{"compound": "Co7Cu", "space_group": "Imm2", "system": "(100) surface, 4.9 Å film", "method": "r²SCAN", "average nearest-neighbor distance [angstrom]": 2.380, "film thickness (nucleus to nucleus) [angstrom]": 3.729, "smallest interatomic separation [angstrom]": 2.352}
{"compound": "SrAuZn3", "space_group": "#107", "system": "(100) surface, t_film = 8.5 Å", "method": "r²SCAN", "average nearest-neighbor distance [angstrom]": 2.690, "film thickness (nucleus to nucleus) [angstrom]": 6.506, "smallest interatomic separation [angstrom]": 2.542}
{"compound": "ZrNi3Ge2", "space_group": "#194", "system": "(10-10) surface, t_film = 3.4 Å", "method": "r²SCAN", "average nearest-neighbor distance [angstrom]": 2.395, "film thickness (nucleus to nucleus) [angstrom]": 2.323, "smallest interatomic separation [angstrom]": 2.333}
{"compound": "Mn2ZrGe2", "space_group": "#139", "system": "(100) surface, t_film = 3.8 Å", "method": "r²SCAN", "average nearest-neighbor distance [angstrom]": 2.551, "film thickness (nucleus to nucleus) [angstrom]": 2.876, "smallest interatomic separation [angstrom]": 2.493}
{"compound": "TiCo3", "system": "(0001)-oriented film, thickness ≈ 8 Å, Mn substituted for the outermost Ti", "method": "PBEsol", "average nearest-neighbor distance [angstrom]": 2.393, "out-of-plane distance between the outermost atoms [angstrom]": 6.009, "separation between a replacement atom and the closest atom in the rest of the thin film [angstrom]": 2.341}
{"compound": "TiTaIr2", "space_group": "#123", "system": "(110) surface, t_film = 10.2 Å", "method": "r²SCAN", "average nearest-neighbor distance [angstrom]": 2.633, "film thickness (nucleus to nucleus) [angstrom]": 8.796, "smallest interatomic separation [angstrom]": 2.516}
{"compound": "TaAlB", "space_group": "#63", "system": "(001) surface, t_film = 6.2 Å", "method": "r²SCAN", "average nearest-neighbor distance [angstrom]": 2.199, "film thickness (nucleus to nucleus) [angstrom]": 4.685, "smallest interatomic separation [angstrom]": 1.751}
{"compound": "CaYAgAl", "space_group": "#216", "system": "(110) surface, t_film = 7.7 Å", "method": "r²SCAN", "average nearest-neighbor distance [angstrom]": 3.040, "film thickness (nucleus to nucleus) [angstrom]": 5.633, "smallest interatomic separation [angstrom]": 2.909}